compound & space group & case & theory & result \\
\hline
Ru$_{2}$Rh & C2/c, No. 15 & +1.2% uniaxial strain parallel to [001] & DFT (LDA) & average DOS within approximately ±0.2 eV of the Fermi level 0.838 states/eV per atom; ΔE vs. the undeformed cell 2.273 meV per atom; σ (uniaxial, tension positive) 5.072 GPa \\
InSe & P6$_{3}$/mmc, No. 194 & initial structure: wurtzite & PBE+D3(BJ) & average DOS within approximately ±0.2 eV of the Fermi level 0.504 states/eV per atom; mean Fermi speed 6.042 10⁵ m/s; elastic stiffness constant C$_{11}$ 35.28 GPa; elastic stiffness constant C$_{12}$ 51.39 GPa; elastic stiffness constant C$_{13}$ 23.32 GPa; elastic stiffness constant C$_{33}$ 103.5 GPa \\